Simulation summary

HSE06 + spin-orbit coupling predicts that the GaSb–InSb0.4375As0.5625 heterointerface, strained to GaSb (001) (remark: a layer has next to no gap) has a ΔE_c (InSb0.4375As0.5625 relative to GaSb) of -0.681 eV, a ΔE_v (GaSb relative to InSb0.4375As0.5625) of 0.131 eV, a calculated band gap E_g of GaSb of 0.589 eV and a calculated band gap E_g of InSb0.4375As0.5625 of 0.0393 eV. HSE06 + spin-orbit coupling predicts that the Al0.375Ga0.625As0.125Sb0.875–Ga0.9375Al0.0625Sb heterointerface, strained to In0.0625Ga0.9375Sb (001) has a ΔE_c (Ga0.9375Al0.0625Sb relative to Al0.375Ga0.625As0.125Sb0.875) of -0.186 eV, a ΔE_v (Al0.375Ga0.625As0.125Sb0.875 relative to Ga0.9375Al0.0625Sb) of -0.164 eV, a calculated band gap E_g of Al0.375Ga0.625As0.125Sb0.875 of 0.941 eV and a calculated band gap E_g of Ga0.9375Al0.0625Sb of 0.591 eV. HSE06 + spin-orbit coupling gives the Sn0.0625Si0.9375–Si heterointerface, strained to Si0.3125Ge0.6875 (001) a ΔE_c (Si relative to Sn0.0625Si0.9375) of -0.141 eV, a ΔE_v (Sn0.0625Si0.9375 relative to Si) of 0.0660 eV, a calculated band gap E_g of Sn0.0625Si0.9375 of 0.744 eV and a calculated band gap E_g of Si of 0.669 eV. HSE06 + spin-orbit coupling predicts that the In0.25Al0.6875Ga0.0625As–GaSb0.3125As0.6875 heterointerface, strained to GaSb0.3125As0.6875 (001) has a ΔE_c (GaSb0.3125As0.6875 relative to In0.25Al0.6875Ga0.0625As) of -0.387 eV, a ΔE_v (In0.25Al0.6875Ga0.0625As relative to GaSb0.3125As0.6875) of -0.682 eV, a calculated band gap E_g of In0.25Al0.6875Ga0.0625As of 1.89 eV and a calculated band gap E_g of GaSb0.3125As0.6875 of 0.819 eV. HSE06 + spin-orbit coupling gives the Cd0.875Zn0.125Te–Cd0.4375Mg0.5625S0.125Te0.875 heterointerface, strained to Zn0.25Cd0.75Te (001) a ΔE_c (Cd0.4375Mg0.5625S0.125Te0.875 relative to Cd0.875Zn0.125Te) of 0.242 eV, a ΔE_v (Cd0.875Zn0.125Te relative to Cd0.4375Mg0.5625S0.125Te0.875) of 0.442 eV, a calculated band gap E_g of Cd0.875Zn0.125Te of 1.30 eV and a calculated band gap E_g of Cd0.4375Mg0.5625S0.125Te0.875 of 1.99 eV. HSE06 + spin-orbit coupling gives the In0.6875Al0.125Ga0.1875As–In0.6875Al0.3125As0.1875P0.8125 heterointerface, strained to InP (001) a ΔE_c (In0.6875Al0.3125As0.1875P0.8125 relative to In0.6875Al0.125Ga0.1875As) of 0.578 eV, a ΔE_v (In0.6875Al0.125Ga0.1875As relative to In0.6875Al0.3125As0.1875P0.8125) of 0.411 eV, a calculated band gap E_g of In0.6875Al0.125Ga0.1875As of 0.708 eV and a calculated band gap E_g of In0.6875Al0.3125As0.1875P0.8125 of 1.70 eV. HSE06 + spin-orbit coupling predicts that the In0.125Al0.5625Ga0.3125N–Ga0.4375Al0.5625N heterointerface, strained to In0.125Ga0.875N (0001) has a ΔE_c (Ga0.4375Al0.5625N relative to In0.125Al0.5625Ga0.3125N) of 0.389 eV, a calculated band gap E_g of In0.125Al0.5625Ga0.3125N of 3.61 eV and a calculated band gap E_g of Ga0.4375Al0.5625N of 3.96 eV. HSE06 + spin-orbit coupling gives the GaAs–In0.25Ga0.75As0.25P0.75 heterointerface, strained to GaAs (001) a ΔE_c (In0.25Ga0.75As0.25P0.75 relative to GaAs) of 0.183 eV, a ΔE_v (GaAs relative to In0.25Ga0.75As0.25P0.75) of 0.270 eV, a calculated band gap E_g of GaAs of 1.30 eV and a calculated band gap E_g of In0.25Ga0.75As0.25P0.75 of 1.76 eV.